Calculated properties

[RPBE on rescaled r2SCAN geometries] orthorhombic titanium disilicide (TiSi2) (Fddd), Ar_i, Ar_Si plus the displaced Si atom, 1 bar Ar atmosphere, compound formation excluded (remark: not checked against measurements; the small cell strains the interstitial, raising its energy): log10 of the equilibrium concentration of dissolved Ar in atoms per host atom at 100 °C = -125.2, log10 of the equilibrium concentration of dissolved Ar in atoms per host atom at 400 °C = -72.4, log10 of the equilibrium concentration of dissolved Ar in atoms per host atom at 800 °C = -47.9
[DFT-r2SCAN] RhAl (Pm-3m), interstitial Ar, under 1 bar of Ar, if no compound forms (remark: not checked against measurements; the small cell strains the interstitial, raising its energy): log10 of the equilibrium concentration of dissolved Ar in atoms per host atom at 100 °C = -187.4, log10 of the equilibrium concentration of dissolved Ar in atoms per host atom at 400 °C = -106.7, log10 of the equilibrium concentration of dissolved Ar in atoms per host atom at 800 °C = -69.3